Relaxed structures from a DFT study of Mg on Si's site next to interstitial F in SiC (P63mc)

They can include metastable forms and reference structures, such as a clean host or a free molecule. Learned potentials proposed many of the starting structures, and made any amorphous part.

A periodic cell (C200FMgSi199, charge +1, net moment 2 μB), relaxed in HSE06:
401
Lattice="15.3642 0 0 -7.6821 13.3058 0 0 0 20.1129" pbc="T T T"
Si 6.144 -0.001 0.001
Si 9.22 -0.001 0.001
Si 4.607 2.662 0.001
Si 7.682 2.662 0.002
Si 10.758 2.662 0.001
Si -3.069 5.325 0.001
Si 0 5.324 -0.002
Si 3.069 5.325 0.001
Si 6.144 5.326 0.003
Si 9.221 5.326 0.003
Si -4.606 7.987 -0.001
Si -1.535 7.984 -0.001
Si 1.536 7.984 -0.001
Si 4.607 7.987 -0.001
Si 0 10.643 0
C 0 0 1.881
C 6.144 -0.001 1.885
C 9.22 -0.001 1.885
C -1.534 2.662 1.88
C 1.534 2.662 1.88
C 4.607 2.66 1.886
C 7.682 2.661 1.885
C 10.757 2.66 1.886
C -3.07 5.324 1.885
C 0 5.323 1.884
C 3.07 5.324 1.885
C 6.145 5.325 1.887
C 9.219 5.325 1.887
C -4.607 7.986 1.883
C -1.536 7.984 1.885
C 1.536 7.984 1.885
C 4.607 7.986 1.883
C 7.682 7.988 1.879
C -6.146 10.645 1.882
C -3.073 10.643 1.881
C 0 10.642 1.884
C 3.073 10.643 1.881
C 6.146 10.645 1.882
C -4.612 13.304 1.877
C 4.613 13.304 1.877
Si 0 1.773 2.508
Si 3.066 1.77 2.501
Si 6.146 1.774 2.507
Si 9.218 1.774 2.507
Si 12.298 1.77 2.501
Si -1.535 4.435 2.511
Si 1.535 4.435 2.511
Si 4.605 4.437 2.505
Si 7.682 4.435 2.507
Si 10.759 4.437 2.505
Si -3.072 7.098 2.512
Si 0 7.096 2.513
Si 3.072 7.098 2.512
Si 6.145 7.104 2.503
Si 9.219 7.104 2.503
Si -4.61 9.759 2.51
Si -1.537 9.757 2.511
Si 1.537 9.757 2.511
Si 4.61 9.759 2.51
Si 7.682 9.76 2.509
Si -6.147 12.418 2.508
Si -3.078 12.415 2.503
Si 0 12.415 2.506
Si 3.079 12.415 2.503
Si 6.148 12.418 2.508
C 0 1.771 4.399
C 3.062 1.766 4.388
C 6.146 1.773 4.404
C 9.219 1.773 4.404
C 12.302 1.766 4.388
C -1.536 4.434 4.404
C 1.536 4.434 4.404
C 4.606 4.436 4.395
C 7.682 4.434 4.403
C 10.758 4.436 4.395
C -3.073 7.097 4.404
C 0 7.096 4.405
C 3.073 7.097 4.404
C 6.146 7.108 4.39
C 9.218 7.108 4.39
C -4.611 9.758 4.401
C -1.537 9.757 4.404
C 1.537 9.757 4.404
C 4.611 9.758 4.401
C 7.682 9.76 4.401
C -6.149 12.416 4.4
C -3.083 12.412 4.39
C 0 12.415 4.395
C 3.083 12.412 4.39
C 6.149 12.416 4.4
Si -1.532 2.658 5.018
Si 1.532 2.658 5.018
Si 4.592 2.653 4.989
Si 7.682 2.659 5.017
Si 10.773 2.653 4.989
Si -3.07 5.323 5.021
Si 0 5.322 5.025
Si 3.071 5.323 5.021
Si 6.142 5.338 4.99
Si 9.222 5.338 4.99
Si -4.608 7.987 5.02
Si -1.536 7.983 5.025
Si 1.536 7.983 5.025
Si 4.608 7.987 5.02
Si 7.682 7.989 5.018
Si -6.146 10.644 5.022
Si -3.076 10.641 5.02
Si 0 10.642 5.023
Si 3.076 10.641 5.02
Si 6.147 10.644 5.022
Si -7.682 13.303 5.021
Si -4.615 13.301 5.016
Si -1.548 13.293 4.995
Si 1.549 13.293 4.995
Si 4.615 13.301 5.016
C 4.573 2.644 6.865
C 10.791 2.644 6.865
C -1.529 2.656 6.905
C 1.53 2.656 6.905
C -3.072 5.321 6.912
C 0 5.32 6.912
C 3.072 5.321 6.912
C 6.14 5.357 6.868
C 9.225 5.357 6.868
C -4.609 7.988 6.908
C -1.537 7.982 6.913
C 1.537 7.982 6.913
C 4.609 7.988 6.908
C 7.682 7.986 6.908
C -3.079 10.638 6.907
C 0 10.642 6.912
C 3.079 10.638 6.907
C 6.148 10.643 6.91
C 9.217 10.643 6.91
C -4.615 13.3 6.905
C -1.564 13.28 6.87
C 1.565 13.28 6.87
C 4.615 13.3 6.905
C 7.682 13.302 6.909
C 7.682 2.655 6.955
Si 6.051 3.597 7.429
Si 9.314 3.597 7.429
Si 7.682 0.758 7.472
Si 1.533 0.883 7.537
Si 4.602 0.878 7.523
Si 10.763 0.878 7.523
Si 13.831 0.883 7.537
Si 0 3.546 7.537
Si 3.054 3.546 7.533
Si 12.311 3.546 7.533
Si -1.534 6.209 7.541
Si 1.534 6.209 7.541
Si 4.601 6.223 7.536
Si 7.682 6.216 7.525
Si 10.764 6.223 7.536
Si -3.074 8.869 7.539
Si 0 8.867 7.542
Si 3.074 8.869 7.539
Si 6.145 8.872 7.539
Si 9.219 8.872 7.539
Si -4.612 11.527 7.538
Si -1.546 11.514 7.539
Si 1.546 11.514 7.539
Si 4.612 11.527 7.538
Si 7.682 11.53 7.539
Mg 7.682 2.644 9.185
C 7.682 0.621 9.314
C 5.855 3.712 9.28
C 9.51 3.712 9.28
C 1.534 0.883 9.431
C 4.608 0.883 9.42
C 10.756 0.883 9.42
C 13.831 0.883 9.431
C 0 3.548 9.43
C 3.037 3.547 9.429
C 12.328 3.547 9.429
C -1.534 6.209 9.434
C 1.534 6.209 9.434
C 4.596 6.233 9.434
C 7.682 6.206 9.426
C 10.769 6.233 9.434
C -3.074 8.865 9.431
C 0 8.867 9.434
C 3.074 8.865 9.431
C 6.147 8.871 9.433
C 9.217 8.871 9.433
C -4.613 11.528 9.431
C -1.558 11.5 9.433
C 1.558 11.5 9.433
C 4.613 11.528 9.431
C 7.682 11.53 9.432
Si -1.545 13.281 10.046
Si 1.545 13.281 10.046
Si 4.561 2.647 10.054
Si 10.804 2.647 10.054
Si -1.519 2.653 10.057
Si 1.519 2.653 10.057
Si -3.066 5.323 10.056
Si 0 5.321 10.055
Si 3.066 5.323 10.056
Si 6.135 5.361 10.07
Si 9.229 5.361 10.07
Si -4.608 7.998 10.06
Si -1.536 7.983 10.056
Si 1.536 7.983 10.056
Si 4.608 7.998 10.06
Si 7.682 7.99 10.057
Si -3.084 10.632 10.058
Si 0 10.64 10.052
Si 3.085 10.632 10.058
Si 6.149 10.645 10.055
Si 9.216 10.645 10.055
Si -4.614 13.299 10.051
Si 4.615 13.3 10.051
Si 7.682 13.3 10.054
F 7.682 3.023 10.921
C 0 0 11.941
C 3.074 0.001 11.939
C 6.148 0.006 11.942
C 9.216 0.006 11.942
C 12.29 0.001 11.939
C -1.535 2.66 11.942
C 1.535 2.66 11.942
C 4.618 2.663 11.943
C 10.746 2.663 11.943
C 0 5.322 11.941
C 3.076 5.321 11.943
C 12.288 5.321 11.943
C -4.609 7.985 11.945
C -1.537 7.984 11.941
C 1.537 7.984 11.941
C 4.61 7.985 11.945
C 7.682 7.982 11.945
C -6.146 10.645 11.942
C -3.075 10.643 11.943
C 0 10.648 11.941
C 3.075 10.643 11.943
C 6.146 10.645 11.942
C 6.156 5.316 11.962
C 9.209 5.316 11.962
C 7.682 2.69 12.32
Si 0 1.772 12.575
Si 3.068 1.773 12.574
Si 12.297 1.773 12.574
Si -1.536 4.435 12.572
Si 1.536 4.435 12.572
Si 4.609 4.438 12.585
Si 10.755 4.438 12.585
Si -3.072 7.098 12.573
Si 0 7.097 12.571
Si 3.072 7.098 12.573
Si 6.142 7.105 12.582
Si 9.222 7.105 12.582
Si -4.61 9.76 12.576
Si -1.536 9.758 12.571
Si 1.536 9.758 12.571
Si 4.611 9.76 12.576
Si 7.682 9.76 12.573
Si -6.146 12.419 12.571
Si -3.075 12.415 12.572
Si 0 12.419 12.577
Si 3.075 12.415 12.572
Si 6.146 12.419 12.571
Si 6.094 1.743 12.652
Si 9.27 1.743 12.652
Si 7.682 4.52 12.734
C 0 1.775 14.464
C 3.074 1.778 14.465
C 6.136 1.771 14.519
C 9.229 1.771 14.519
C 12.29 1.778 14.465
C -1.537 4.437 14.463
C 1.537 4.437 14.463
C 4.614 4.438 14.477
C 10.751 4.438 14.477
C -3.073 7.098 14.464
C 0 7.098 14.462
C 3.073 7.098 14.464
C 6.143 7.104 14.473
C 9.222 7.104 14.473
C -4.608 9.761 14.466
C -1.536 9.759 14.463
C 1.536 9.759 14.463
C 4.609 9.761 14.466
C 7.682 9.761 14.464
C -6.145 12.421 14.462
C -3.071 12.421 14.464
C 0 12.423 14.47
C 3.071 12.421 14.464
C 6.145 12.421 14.462
C 7.682 4.478 14.574
Si 0 0.001 15.085
Si 3.073 0.001 15.086
Si 12.291 0.001 15.086
Si -1.535 2.664 15.086
Si 1.535 2.664 15.086
Si 4.599 2.667 15.111
Si 7.682 2.67 15.132
Si 10.766 2.667 15.111
Si -3.07 5.326 15.09
Si 0 5.325 15.085
Si 3.07 5.326 15.09
Si 6.131 5.345 15.132
Si 9.234 5.345 15.132
Si -4.605 7.99 15.09
Si -1.535 7.985 15.085
Si 1.535 7.985 15.085
Si 4.605 7.99 15.09
Si 7.682 7.99 15.092
Si -6.145 10.648 15.086
Si -3.071 10.646 15.086
Si 0 10.644 15.087
Si 3.072 10.646 15.086
Si 6.146 10.648 15.086
Si -1.538 13.297 15.11
Si 1.538 13.297 15.11
C 0 0.001 16.969
C 3.073 0.002 16.97
C 12.291 0.002 16.97
C -1.536 2.663 16.971
C 1.536 2.663 16.971
C 4.605 2.666 16.988
C 7.682 2.664 17.001
C 10.759 2.666 16.988
C -3.071 5.325 16.975
C 0 5.324 16.969
C 3.071 5.325 16.975
C 6.136 5.332 17.002
C 9.228 5.332 17.002
C -4.607 7.987 16.974
C -1.536 7.985 16.97
C 1.536 7.985 16.97
C 4.607 7.987 16.974
C 7.682 7.986 16.975
C -6.145 10.647 16.97
C -3.072 10.647 16.971
C 0 10.645 16.973
C 3.072 10.647 16.971
C 6.146 10.647 16.97
C -1.536 13.303 16.987
C 1.536 13.303 16.987
Si 1.536 0.889 17.598
Si 4.607 0.887 17.607
Si 7.682 0.884 17.615
Si 10.757 0.887 17.607
Si 13.829 0.889 17.598
Si 0 3.551 17.598
Si 3.068 3.553 17.607
Si 6.141 3.553 17.618
Si 9.224 3.553 17.618
Si 12.296 3.553 17.607
Si -1.534 6.212 17.6
Si 1.534 6.212 17.6
Si 4.601 6.217 17.614
Si 7.682 6.216 17.614
Si 10.764 6.217 17.614
Si -3.071 8.873 17.6
Si 0 8.871 17.6
Si 3.071 8.873 17.6
Si 6.144 8.874 17.601
Si 9.22 8.874 17.601
Si -4.609 11.533 17.598
Si -1.536 11.529 17.606
Si 1.536 11.529 17.606
Si 4.609 11.533 17.598
Si 7.682 11.533 17.598
C 1.536 0.889 19.488
C 4.608 0.888 19.495
C 7.682 0.886 19.5
C 10.756 0.888 19.495
C 13.829 0.889 19.488
C 0 3.551 19.488
C 3.071 3.551 19.495
C 6.144 3.55 19.503
C 9.22 3.55 19.503
C 12.294 3.551 19.495
C -1.535 6.211 19.491
C 1.535 6.211 19.491
C 4.605 6.213 19.5
C 7.682 6.213 19.5
C 10.76 6.213 19.5
C -3.071 8.872 19.49
C 0 8.871 19.49
C 3.071 8.872 19.49
C 6.144 8.872 19.49
C 9.22 8.872 19.49
C -4.609 11.532 19.488
C -1.536 11.531 19.495
C 1.536 11.53 19.495
C 4.609 11.532 19.488
C 7.682 11.533 19.489
Si 0 0.001 20.108
Si 3.07 -0.001 20.107
Si 12.294 -0.001 20.107
Si -1.534 2.663 20.109
Si 1.534 2.663 20.109
Si 7.682 7.989 20.11
Si -6.146 10.646 20.109
Si -3.073 10.644 20.11
Si 3.073 10.644 20.11
Si 6.146 10.646 20.109

A periodic cell (C200FMgSi199, net moment 1 μB), relaxed in HSE06:
401
Lattice="15.3642 0 0 -7.6821 13.3058 0 0 0 20.1129" pbc="T T T"
Si 1.534 2.661 0.003
Si 4.609 2.661 0.004
Si 7.685 2.661 0.003
Si 10.758 2.662 0
Si 13.825 2.662 0
Si -3.073 5.323 0
Si -0.002 5.324 0.001
Si 3.072 5.324 0.001
Si 6.146 5.324 0.001
Si 9.221 5.324 0.001
Si -4.609 7.982 0
Si -1.537 7.982 -0.001
Si -3.073 10.639 0.003
Si 0.001 10.641 -0.001
Si 9.217 10.641 -0.001
Si -4.611 13.303 0.004
Si -1.535 13.303 0.004
C 3.071 0 1.887
C 6.147 0 1.887
C 12.291 0 1.882
C 1.534 2.661 1.886
C 4.609 2.662 1.885
C 7.684 2.661 1.886
C 10.758 2.662 1.882
C 13.825 2.662 1.882
C -3.073 5.323 1.885
C -0.002 5.325 1.884
C 3.073 5.325 1.885
C 6.146 5.325 1.885
C 9.221 5.325 1.884
C -4.609 7.984 1.885
C -1.537 7.984 1.885
C 1.535 7.985 1.88
C 4.609 7.987 1.876
C 7.684 7.985 1.88
C -3.073 10.642 1.886
C 0.001 10.642 1.882
C 3.073 10.645 1.881
C 6.145 10.645 1.881
C 9.217 10.642 1.882
C 1.54 13.304 1.879
C 7.678 13.304 1.879
Si -0.006 1.772 2.506
Si 3.074 1.776 2.512
Si 6.145 1.776 2.512
Si 9.224 1.772 2.506
Si 12.291 1.774 2.512
Si -1.537 4.436 2.514
Si 1.533 4.438 2.509
Si 4.609 4.436 2.512
Si 7.685 4.438 2.509
Si 10.756 4.436 2.514
Si -3.073 7.097 2.515
Si 0 7.098 2.514
Si 3.073 7.103 2.505
Si 6.145 7.103 2.505
Si 9.219 7.098 2.514
Si -4.61 9.757 2.514
Si -1.536 9.757 2.514
Si 1.538 9.758 2.511
Si 4.609 9.759 2.509
Si 7.681 9.758 2.511
Si -6.152 12.416 2.504
Si -3.073 12.416 2.508
Si 0.006 12.416 2.504
Si 3.075 12.418 2.51
Si 6.144 12.418 2.51
C -0.01 1.77 4.39
C 3.073 1.778 4.404
C 6.145 1.778 4.404
C 9.228 1.77 4.39
C 12.291 1.774 4.402
C -1.537 4.436 4.405
C 1.533 4.438 4.396
C 4.609 4.439 4.404
C 7.685 4.438 4.396
C 10.755 4.436 4.405
C -3.073 7.098 4.406
C 0 7.098 4.405
C 3.073 7.109 4.389
C 6.146 7.109 4.389
C 9.218 7.098 4.405
C -4.61 9.759 4.405
C -1.536 9.759 4.405
C 1.538 9.76 4.4
C 4.609 9.762 4.4
C 7.681 9.76 4.4
C -6.156 12.415 4.39
C -3.073 12.418 4.396
C 0.01 12.415 4.39
C 3.076 12.418 4.401
C 6.143 12.418 4.401
Si 9.224 0 5.02
Si 12.291 0.001 5.024
Si 15.358 0 5.02
Si 1.521 2.658 5.002
Si 4.609 2.668 5.036
Si 7.697 2.658 5.002
Si 10.758 2.661 5.024
Si 13.825 2.661 5.024
Si -3.073 5.323 5.028
Si -0.001 5.324 5.028
Si 3.069 5.339 5.002
Si 6.149 5.339 5.002
Si 9.219 5.324 5.028
Si -4.61 7.985 5.028
Si -1.536 7.985 5.028
Si 1.537 7.988 5.022
Si 4.609 7.99 5.019
Si 7.682 7.988 5.022
Si -3.073 10.645 5.024
Si 0.003 10.645 5.022
Si 3.074 10.646 5.024
Si 6.144 10.646 5.024
Si 9.215 10.645 5.022
Si -4.623 13.3 4.994
Si -1.523 13.3 4.994
C 9.223 -0.001 6.907
C 12.291 0 6.91
C 15.359 -0.001 6.907
C 1.5 2.651 6.869
C 7.718 2.651 6.869
C 10.762 2.661 6.909
C 13.821 2.661 6.909
C -3.073 5.324 6.914
C -0.001 5.324 6.915
C 9.22 5.324 6.915
C 3.065 5.36 6.868
C 6.153 5.36 6.868
C -4.609 7.987 6.914
C -1.537 7.987 6.914
C 1.534 7.994 6.907
C 4.609 7.991 6.905
C 7.684 7.994 6.907
C -3.073 10.648 6.914
C 0.004 10.645 6.907
C 3.074 10.647 6.91
C 6.144 10.647 6.91
C 9.214 10.645 6.907
C -4.637 13.289 6.867
C -1.509 13.289 6.867
C 4.609 2.676 6.954
Si 4.609 0.813 7.425
Si 1.529 0.891 7.526
Si 7.69 0.891 7.526
Si 10.758 0.889 7.54
Si 13.824 0.889 7.54
Si -0.015 3.548 7.547
Si 9.233 3.548 7.547
Si 12.291 3.548 7.543
Si 2.965 3.61 7.492
Si 6.253 3.61 7.492
Si -1.537 6.212 7.544
Si 1.531 6.225 7.543
Si 4.609 6.214 7.526
Si 7.687 6.225 7.543
Si 10.756 6.212 7.544
Si -3.073 8.872 7.543
Si 0.001 8.875 7.54
Si 3.073 8.874 7.539
Si 6.146 8.874 7.539
Si 9.217 8.875 7.54
Si -4.618 11.525 7.536
Si -1.528 11.525 7.536
Si 1.539 11.533 7.539
Si 4.609 11.533 7.54
Si 7.679 11.533 7.539
Mg 4.609 2.724 9.246
C 4.609 0.532 9.263
C 2.839 3.68 9.308
C 6.38 3.68 9.308
C 1.533 0.894 9.424
C 7.685 0.894 9.424
C 10.759 0.887 9.433
C 13.824 0.887 9.433
C -0.044 3.543 9.441
C 9.262 3.543 9.441
C 12.291 3.55 9.434
C -1.54 6.214 9.435
C 4.609 6.209 9.418
C 10.758 6.214 9.435
C 1.517 6.253 9.434
C 7.701 6.253 9.434
C -3.073 8.872 9.435
C -0.003 8.878 9.432
C 3.073 8.877 9.431
C 6.145 8.877 9.431
C 9.222 8.878 9.432
C -4.627 11.508 9.433
C -1.519 11.508 9.433
C 1.54 11.534 9.433
C 4.609 11.534 9.433
C 7.678 11.534 9.433
Si 1.52 2.685 10.037
Si 7.698 2.685 10.037
Si -0.001 5.324 10.049
Si 3.048 5.33 10.024
Si 6.17 5.33 10.024
Si 9.219 5.324 10.049
Si 4.609 7.98 10.046
Si 9.222 0.004 10.052
Si 12.291 -0.001 10.054
Si 15.36 0.004 10.052
Si 10.771 2.662 10.057
Si 13.812 2.662 10.057
Si -3.073 5.324 10.054
Si -4.61 7.986 10.054
Si -1.536 7.986 10.054
Si 1.53 8 10.054
Si 7.688 8 10.054
Si -3.073 10.643 10.055
Si 0.013 10.637 10.057
Si 3.076 10.646 10.053
Si 6.142 10.646 10.053
Si 9.206 10.637 10.057
Si -4.647 13.278 10.061
Si -1.499 13.278 10.061
F 4.609 2.2 10.952
C 0.001 0.002 11.943
C 9.218 0.002 11.943
C 12.291 0 11.943
C 1.544 2.659 11.949
C 7.674 2.659 11.949
C 10.759 2.66 11.946
C 13.824 2.66 11.946
C -3.073 5.323 11.942
C 0.002 5.322 11.942
C 3.071 5.319 11.93
C 6.147 5.319 11.93
C 9.217 5.322 11.942
C -4.609 7.986 11.942
C -1.536 7.986 11.942
C 1.535 7.988 11.943
C 4.609 7.982 11.936
C 7.683 7.988 11.943
C 0.002 10.645 11.945
C 3.073 10.645 11.941
C 6.145 10.645 11.941
C 9.217 10.645 11.945
C -3.073 10.652 11.944
C 3.074 0.012 11.957
C 6.145 0.012 11.957
C 4.609 2.625 12.322
Si -0.004 1.778 12.572
Si 9.223 1.778 12.572
Si 12.291 1.773 12.576
Si -1.536 4.436 12.57
Si 1.537 4.434 12.573
Si 7.681 4.434 12.573
Si 10.755 4.436 12.57
Si 4.609 4.485 12.601
Si -3.073 7.097 12.569
Si 0.001 7.096 12.569
Si 3.071 7.096 12.563
Si 6.147 7.096 12.563
Si 9.218 7.096 12.569
Si -4.61 9.758 12.571
Si -1.536 9.758 12.571
Si 1.539 9.757 12.574
Si 4.609 9.756 12.567
Si 7.679 9.757 12.574
Si -6.15 12.415 12.577
Si -3.073 12.423 12.585
Si 0.004 12.415 12.577
Si 3.074 12.419 12.57
Si 6.145 12.419 12.57
Si 2.999 1.744 12.708
Si 6.219 1.744 12.708
C -0.004 1.773 14.468
C 9.222 1.773 14.468
C 12.291 1.772 14.467
C -1.537 4.434 14.463
C 1.536 4.43 14.471
C 4.609 4.43 14.489
C 7.682 4.43 14.471
C 10.755 4.434 14.463
C -3.073 7.096 14.462
C 0 7.095 14.462
C 3.073 7.09 14.46
C 6.145 7.09 14.46
C 9.219 7.095 14.462
C -4.609 9.757 14.464
C -1.537 9.757 14.464
C 1.538 9.754 14.465
C 4.609 9.754 14.46
C 7.68 9.754 14.465
C -6.148 12.413 14.471
C -3.073 12.422 14.48
C 0.002 12.413 14.471
C 3.073 12.417 14.463
C 6.145 12.417 14.463
C 3.042 1.755 14.56
C 6.176 1.755 14.56
Si 1.515 2.663 15.123
Si 4.609 2.651 15.127
Si 7.704 2.663 15.123
Si 10.758 2.661 15.087
Si 13.825 2.661 15.087
Si -3.073 5.322 15.083
Si -0.002 5.322 15.086
Si 3.068 5.32 15.095
Si 6.15 5.32 15.095
Si 9.22 5.322 15.086
Si -4.609 7.982 15.083
Si -1.537 7.982 15.083
Si 1.537 7.979 15.082
Si 4.609 7.979 15.081
Si 7.681 7.979 15.082
Si -3.073 10.641 15.09
Si 0.002 10.638 15.087
Si 3.074 10.642 15.083
Si 6.144 10.642 15.083
Si 9.216 10.638 15.087
Si -4.618 13.285 15.125
Si -1.528 13.285 15.125
Si 1.54 13.304 15.088
Si 4.609 13.304 15.085
Si 7.679 13.304 15.088
C -1.538 2.661 16.973
C 1.526 2.664 16.998
C 4.609 2.659 16.999
C 7.692 2.664 16.998
C 10.756 2.661 16.973
C -3.073 5.322 16.97
C -0.002 5.322 16.973
C 3.071 5.32 16.978
C 6.147 5.32 16.978
C 9.22 5.322 16.973
C -4.609 7.982 16.969
C -1.537 7.982 16.969
C 1.537 7.98 16.969
C 4.609 7.98 16.968
C 7.682 7.98 16.969
C -3.073 10.64 16.976
C 0 10.641 16.973
C 3.073 10.643 16.969
C 6.145 10.643 16.969
C 9.218 10.641 16.973
C -4.611 13.294 16.998
C -1.535 13.294 16.998
C 1.537 13.304 16.973
C 4.609 13.304 16.97
C 7.681 13.304 16.973
Si 1.532 0.884 17.612
Si 4.609 0.879 17.618
Si 7.686 0.884 17.612
Si 10.756 0.887 17.6
Si 13.826 0.887 17.6
Si 3.069 3.549 17.614
Si 6.15 3.549 17.614
Si 12.291 3.549 17.6
Si -0.007 3.551 17.612
Si 9.226 3.551 17.612
Si -1.538 6.209 17.599
Si 1.534 6.209 17.602
Si 4.609 6.208 17.602
Si 7.684 6.209 17.602
Si 10.756 6.209 17.599
Si -3.073 8.866 17.6
Si 0 8.867 17.598
Si 3.073 8.869 17.596
Si 6.146 8.869 17.596
Si 9.218 8.867 17.598
Si -4.61 11.522 17.612
Si -1.536 11.522 17.612
Si 1.537 11.529 17.599
Si 4.609 11.53 17.598
Si 7.681 11.529 17.599
C 1.535 0.886 19.498
C 4.609 0.885 19.503
C 7.684 0.886 19.498
C 10.756 0.887 19.49
C 13.827 0.887 19.49
C -0.004 3.55 19.499
C 3.071 3.548 19.5
C 6.147 3.548 19.5
C 9.222 3.55 19.499
C 12.291 3.55 19.49
C -1.538 6.21 19.491
C 1.535 6.209 19.492
C 4.609 6.209 19.491
C 7.683 6.209 19.492
C 10.756 6.21 19.491
C -3.073 8.868 19.491
C -0.001 8.868 19.489
C 3.072 8.87 19.487
C 6.146 8.87 19.487
C 9.219 8.868 19.489
C -4.609 11.526 19.499
C -1.537 11.526 19.499
C 1.536 11.53 19.489
C 4.609 11.531 19.489
C 7.682 11.53 19.489
Si 12.291 -0.001 20.11
Si 1.535 7.983 20.109
Si 4.609 7.985 20.107
Si 7.683 7.983 20.109
Si 3.073 10.643 20.109
Si 6.145 10.643 20.109
Si 1.539 13.304 20.11
Si 7.679 13.304 20.11
